DFT results

1. rutile SnO2, F-on-O substitution neighboring a N-on-O substitution, charge 0, C2v symmetry: RPBE at r2SCAN's lattice average distance between the defect N atom and 3 neighboring Sn atoms 2.005 Å, defect bond length d_F-Sn (shortest) 2.123 Å